Q: What does DFT-PBEsol give for LiFe2IO6 (R3)?
A: The computed E_gap is 0.7 eV.

Q: What does DFT (LDA) give for ZnPd5Al4 (P4/mmm)?
A: The volume is 14 A^3/atom.